## C24H20BNa (space group I-42m), (110) surface, ending in H over C
r2SCAN+rVV10 results
surface energy γ: 0.1 J/m²

## tetragonal inverse spinel magnesium orthostannate(100) surface, top layer a half layer of O, then a half layer of Mg, a half layer of O and MgSn
r2SCAN results
surface energy γ: 1.9 J/m²